Computed values

HSE06 predicts that a neutral As-on-P antisite ($\mathrm{As_{P}}$) in hexagonal Ba$_{3}$Sr$_{3}$As$_{4}$P$_{2}$ (space group P-62m, hexagonal) (supercell size: 36 atoms) has a calculated largest gap near E$_{F}$ of 0.952 eV and a calculated occupied-unoccupied gap of 0.952 eV.
HISS gives the (1 0 1) surface of tetragonal Rh$_{4}$CoAl$_{5}$ (space group P4/mmm, tetragonal) (11.6 Å thick layer) (remark: doubtful: it includes the strain energy of another functional's geometry) a surface formation energy of 2.9 J m⁻².
SevenNet-l3i5 (machine-learned potential) gives the (1 1 0) surface of tetragonal CrNi$_{5}$ (space group P4/mmm, tetragonal) (8.6 Å thick layer) a surface formation energy of 2.3 J m⁻².
r2SCAN-L predicts that orthorhombic Mg$_{3}$AlSc$_{2}$Cd$_{2}$ (space group Immm, orthorhombic) has a formation energy per atom of -0.2 eV/atom.
LDA predicts that orthorhombic SrMgH$_{4}$ (space group Cmc2$_{1}$, orthorhombic) has a calculated smallest valence-to-conduction band gap at the same k-point of 2.962 eV.
PBEsol predicts that a Sn-on-Si substitution ($\mathrm{Sn_{Si}}$) in tetragonal Zr$_{2}$Si (space group I4/mcm, tetragonal) (1 out of 8) has a density of states N(E) averaged over approximately E$_{F}$ ± 0.4 eV of 0.615 states/eV per atom.
HSE06+D3 predicts that a two-dimensional (2D) nanosheet of rhombohedral TeSe$_{2}$ (space group R-3m, rhombohedral) (layer count 5) has a calculated bandgap of 0.6 eV.
LDA gives a neutral Al-on-Y antisite ($\mathrm{Al_{Y}}$) in rhombohedral Y$_{3}$AlO$_{6}$ (space group R-3, rhombohedral) (relative to the pure elements, supercell of 40 atoms) (remark: doubtful: it includes the strain energy of another functional's geometry) a formation energy of 3.3 eV.
rev-vdW-DF2 gives monoclinic PtSnMoS$_{6}$ (space group C2, monoclinic) a volume of 21 Å^3/atom.
LDA gives the (10-10) surface of Y3Co2 (space group P-3m1) (11.9 Å film) (remark: doubtful: it includes the strain energy of another functional's geometry) a surface formation energy of 1.6 J m⁻².
PBEsol gives cubic Mo$_{3}$As (space group Pm-3n, cubic) a volume of 15 Å^3/atom.
r2SCAN+SOC gives a Ga-on-Mo substitution ($\mathrm{Ga_{Mo}}$) in trigonal TaMoSi$_{2}$C$_{4}$ (space group P3m1, trigonal) (1 out of 4) a density of states N(E) averaged over approximately E$_{F}$ ± 0.4 eV of 0.339 states/eV per atom.
HSE06 gives Se substituting for S (site 1 of 4) in Tl3Cu3Ta2S8 (space group P1) (1 in 16) a substitution energy E$_{sub}$ of 0.2 eV.
AK13 gives a neutral Y vacancy ($\mathrm{V_{Y}}$) (site 2 of 3) in monoclinic Y$_{3}$Sc$_{4}$AlN$_{8}$ (space group P2, monoclinic) (supercell size: 32 atoms) (remark: doubtful: the moment doesn't fit the electron count, so bands are partly filled on this k-mesh) a total magnetic moment per cell of 2.441 μ_B and a highest spin moment of any atom of 0.291 μ_B.
PET-OMat-S (machine-learned potential) gives tetragonal KLiZnTe$_{2}$ (space group I-4m2, tetragonal) an incompressibility of 20 GPa.
LAK predicts that a neutral As vacancy ($\mathrm{V_{As}}$) (5-fold site) in tetragonal Hf$_{2}$GeAs$_{3}$ (space group P-4m2, tetragonal) (supercell size: 24 atoms) has a density of states N(E) averaged over approximately E$_{F}$ ± 0.4 eV of 0.250 states/eV per atom.
HSE06 gives the (1 1 0) surface of tetragonal PtCu$_{4}$ (space group I4/mmm, tetragonal) (3.9 Å thick layer) (remark: doubtful) a density of states N(E) averaged over approximately E$_{F}$ ± 0.2 eV of 0.259 states/eV per atom.
r2SCAN predicts that U4B3C5 (space group Pmm2) has a volume of 12 Å^3/atom.
DD-r2SCANH predicts that Ni substituting for Ag in RbAgZnSe2 (space group C2/m) (1 in 6) has a calculated occupied-unoccupied gap of 2.999 eV, a total magnetic moment per cell of 1 μ_B and a highest spin moment of any atom of 0.994 μ_B.
PBEsol predicts that orthorhombic SrPb$_{4}$Se$_{5}$ (space group Immm, orthorhombic) has a formation energy per atom of -0.8 eV/atom.
LDA predicts that a two-dimensional (2D) nanosheet of HfZr$_{2}$S$_{6}$ has an IP of 6.6 eV.
sX-LDA predicts that a S-on-Se substitution ($\mathrm{S_{Se}}$) in tetragonal Zn$_{2}$OSe (space group I-42d, tetragonal) (1 out of 8) has a calculated largest gap near E$_{F}$ of 1.728 eV and a calculated occupied-unoccupied gap of 1.728 eV.
HSE06 predicts that a neutral Hf-on-Co antisite in ScHf2Co4Si4 (space group C2/m) (33-atom cell) has a density of states N(E) averaged over approximately E$_{F}$ ± 0.4 eV of 0.313 states/eV per atom.
r2SCAN+D3(BJ) gives Ir substituting for In (site 2 of 2) in ε-InSe (space group P-6m2) (1 in 16) a unit cell dimension a of 4.022 angstrom, a c of 16.60 angstrom, an average of the 4 shortest interatomic distances from the doping site of 2.434 angstrom and a change in cell volume per atom of -1.691 %.